Calculated properties

## a-InGaZnO$_4$ containing one V_O (cooling rate = 3 K/ps), sample mean
DD-PBE0 results
remark: a learned potential made the glass; not checked against measurements
activation energy for long-range migration out of the deepest trap site, charge +2: 1.65 eV